a-HfO$_2$ slab with 6.7 surface OH per nm², reaction O-H* + MoCl5 → O-MoCl4* + HCl at a full inhibitor layer of ethanol (bound by EtOH + OH* → C2H5O* + H2O; 5.9 per nm²), surface cell area 1.19 nm², p = 10 Pa / transition-state theory on r2SCAN+rVV10 (remark: not checked against measurements; from a constrained structure, not a true saddle; one patch of a glass that a learned potential made; with estimated vibrations) / log₁₀ of the net reaction rate per surface site (s⁻¹) at 250 °C, side reactions ignored: -4.2 / log₁₀ of the net reaction rate per surface site (s⁻¹) at 400 °C, side reactions ignored: -3.7 / log₁₀ of the net reaction rate per surface site (s⁻¹) at 550 °C, side reactions ignored: -3.4
Ru (0001), bare, reaction Ru(PhEt)(Et-chd) → Ru(PhEt)* + Et-chd* (Ru(PhEt)(Et-chd) = (1-ethyl-1,4-cyclohexadiene)(ethylbenzene)ruthenium) at a full inhibitor layer of butanal (bound by butanal → C4H7O* + ½ H2; 3.8 per nm²), surface cell area 1.57 nm², p = 10 Pa / transition-state theory on r2SCAN+rVV10 (remark: not checked against measurements; a surface atom is drawn up, over an unknown barrier; from a constrained structure, not a true saddle; its electronic state is in doubt; the final products' energy is unknown; the inhibitors move aside, over an unknown barrier; with estimated vibrations) / log₁₀ of the net reaction rate per surface site (s⁻¹) at 150 °C, side reactions ignored: -54.5 / log₁₀ of the net reaction rate per surface site (s⁻¹) at 250 °C, side reactions ignored: -44.1 / log₁₀ of the net reaction rate per surface site (s⁻¹) at 350 °C, side reactions ignored: -37.1